Within GGA-PBE, RbCs3Br2I2 (10-10) in #166 (7.4-Å-thick slab) is found to have a conduction band minimum below the vacuum level of 1.85 eV. Within HSE06@PBE, ZnBeSTe (11-20) in #160 (7.8-Å-thick slab) is found to have a conduction band minimum below the vacuum level of 3.03 eV.